Calculated properties

LaY5Sb3As3 (space group Cm) by WC (remark: doubtful: it includes the strain energy of another functional's geometry) => mixing energy relative to LaY5Sb6 and LaY5As6 in the C2/m structure 27.98 meV atom⁻¹